Calculated properties

Compound	Symmetry	Case	Functional	Result
orthorhombic nickel monosilicide	Pnma	Al-C pair (Al on Si's site and C off-centre on a vacant Ni site), MnP type structure, 96-site supercell, 2.17 Å apart, on lattice sites 2.36 Å apart, sharing 2 host neighbours, C beside 3 Si and 1 Ni	r²SCAN	relaxation volume change ΔV_rel on pairing 0.5 Å³; greatest distance moved by a host atom 0.59 angstrom; partial charge on aluminum from Bader analysis 1.92 e; shortest Al-Ni interatomic distance 2.33 angstrom; Al off-site displacement 0.18 angstrom; partial charge on carbon from Bader analysis -2.56 e
cubic copper	Fm-3m	Ta-S pair (Ta on Cu's site and S on Cu's site), 108-site supercell, 3.94 Å apart, on lattice sites 3.57 Å apart, sharing no host neighbours	r²SCAN	relaxation volume change ΔV_rel on pairing 1.2 Å³; greatest distance moved by a host atom 0.08 angstrom; partial charge on tantalum from Bader analysis 1.15 e; shortest Ta-Cu interatomic distance 2.57 angstrom; Ta off-site displacement 0.05 angstrom; partial charge on sulfur from Bader analysis -0.72 e
hexagonal elemental ruthenium	P63/mmc	H-N pair (interstitial H and interstitial N), 96-site supercell, 2.42 Å apart, sharing 3 host neighbours, H beside 6 Ru, N beside 6 Ru	r²SCAN	relaxation volume change ΔV_rel on pairing 0.0 Å³; greatest distance moved by a host atom 0.14 angstrom; partial charge on hydrogen from Bader analysis -0.21 e; shortest H-Ru interatomic distance 1.84 angstrom; partial charge on nitrogen from Bader analysis -1.08 e; shortest N-Ru interatomic distance 1.99 angstrom
cubic molybdenum	Im-3m	Al-Cl pair (Al on Mo's site and Cl on Mo's site), 108-site supercell, 3.07 Å apart, on lattice sites 2.73 Å apart, sharing no host neighbours	r²SCAN	relaxation volume change ΔV_rel on pairing 0.8 Å³; greatest distance moved by a host atom 0.08 angstrom; partial charge on aluminum from Bader analysis 0.90 e; shortest Al-Mo interatomic distance 2.75 angstrom; Al off-site displacement 0.01 angstrom; partial charge on chlorine from Bader analysis -0.80 e